DFT-r2SCAN predicts that calcium at the tantalum position in Ba2LaTaO6 (No. 148) (1/4 substitution) has a ΔE_sub of 9.03 eV.
DFT-HSE06 predicts that ordered ZnSe0.5Te0.5(110) (No. 122) (6.2 Å slab) has a VBM depth below vacuum of 5.98 eV.
PET-OMAD-S (machine-learned potential) gives MgSn2 (No. 12) (remark: doubtful: it relaxed to a cell whose proportions differ from the given one's by over 8%) an E_f of -0.08 eV/atom.
DFT-r2SCAN gives ordered CdS0.6Se0.4(010) (No. 8) (6.3 Å slab) a mean nearest-neighbor separation of 2.519 Å, a film thickness measured between the outermost atomic centers of 4.694 Å and a smallest interatomic separation of 2.467 Å.
PET-OMat-S (machine-learned potential) gives MoCu5 (No. 155) a V/N of 12.7 Å³ per atom.
DFT-r2SCAN gives Ti3Ge(100) (No. 63) (9.0 Å slab) a work function φ of 3.22 eV.
BEEF-vdW predicts that Ti6Al2C(111) (No. 225) (9.4 Å slab) (remark: doubtful: it includes the strain energy of another functional's geometry) has a surface energy σ of 1.96 J m-2.
HISS predicts that a neutral B vacancy in Pt5B2 (P-1) (28-atom cell) has a density of states within about 0.4 eV of the Fermi energy of 0.266 states/eV per atom.
HSE03 gives Cu2Co8Ni (No. 12) a magnetic moment per atom of 1.47 μB/atom.
DFT-r2SCAN predicts that rhombohedral holmium oxyfluoride(0001) (6.3 Å slab) has a VBM depth below vacuum of 6.09 eV.
DFT-r2SCAN predicts that germanium at the arsenic position in a sheet of MnAsS4 (1/6 substitution) has a work function φ of 5.75 eV.
DFT-PBEsol gives HT-TiPtGe (No. 62) a computed E_g of 0.00 eV.
SevenNet-0 (machine-learned potential) predicts that Pt2Fe2NiSi2 (No. 8) has a bulk modulus of 190 GPa.
DFT-HSE06 gives Sr3Cu4Al2 (No. 12) (remark: doubtful: it includes the strain energy of another functional's geometry) an E_f of -0.18 eV/atom.
DFT-r2SCAN predicts that SnGeTe2 (R3m) has a computed E_g of 0.17 eV.
DFT-HSE06 gives the (10-10) surface of YPo (Fm-3m) (5.1 Å film) a VBM depth below vacuum of 3.74 eV.
DFT-HSE06 predicts that a neutral copper self-interstitial in Na5CuO2Te (No. 123) (36-atom simulation cell) has a computed largest energy gap near the Fermi level of 1.210 eV, a computed energy gap between occupied and unoccupied states of 0.776 eV, a total magnetization of the cell of 1 μB and a largest atomic spin magnetic moment of 0.346 μB.
DFT (LDA) gives Mg2CdTe3(010) (No. 9) (13.7 Å slab) (remark: doubtful: it includes the strain energy of another functional's geometry) a surface energy σ of 0.38 J m-2.
DFT-PBEsol gives hafnium at the titanium position in TiSi3C4 (No. 38) (1/6 substitution) (remark: doubtful: the cell isn't fully relaxed) a ΔE_sub of 0.55 eV.
HISS predicts that W5Al (No. 12) has a V/N of 15.5 Å³ per atom.
BEEF-vdW predicts that CdSnCl6 (No. 148) has a computed E_g of 2.09 eV.
DFT-PBEsol gives a neutral vacant antimony site in FrSbO3 (No. 2) (30-atom simulation cell) (remark: doubtful: the cell isn't fully relaxed) a total magnetization of the cell of 5 μB and a largest atomic spin magnetic moment of 0.658 μB.
mBEEF predicts that Sr4MgIn3 (No. 166) (remark: doubtful: it includes the strain energy of another functional's geometry) has an E_f of -0.40 eV/atom.
DFT-r2SCAN predicts that the (010) surface of HfPdSb (Pnma) (10.9 Å film) has a surface energy σ of 1.16 J m-2.
HSE12s predicts that a neutral vacant antimony site (site 1 of 3) in ordered InAs0.25Sb0.75 (No. 156) (32-atom simulation cell) has a density of states within about 0.4 eV of the Fermi energy of 0.088 states/eV per atom.
r2SCAN+rVV10 predicts that TaRh2Al (No. 139) has a density of states within about 0.2 eV of the Fermi energy of 0.397 states/eV per atom and an avg. Fermi velocity v_F of 3.562 10⁵ m/s.
DFT-r2SCAN gives a neutral Pt interstitial in Pt5AlSn (P4/mmm) (28-atom cell, from the pure elements) an energy of formation of 0.37 eV.
DFT-HSE06 predicts that Ge3Si13 (P1) has a computed largest energy gap near the Fermi level of 0.998 eV and a computed energy gap between occupied and unoccupied states of 0.998 eV.
DFT-HSE06 gives a neutral vacant zirconium site (15-fold site) in Zr3ZnN (No. 63) (30-atom host supercell, chemical potentials taken from the elemental phases) (remark: doubtful: it includes the strain energy of another functional's geometry) an energy of formation of 3.55 eV.
vdW-DF-C09 gives a neutral calcium-on-platinum antisite (12-fold site) in CaPt5Sb (No. 2) (42-atom simulation cell) a density of states within about 0.4 eV of the Fermi energy of 0.516 states/eV per atom.
DFT (LDA) predicts that Cs2PtF4Cl2(100) (No. 139) (10.4 Å slab) has a conduction band minimum below the vacuum level of 4.76 eV.
DFT-r2SCAN gives SrNiCu2(11-20) (No. 160) (8.2 Å slab) a density of states within about 0.2 eV of the Fermi energy of 0.451 states/eV per atom.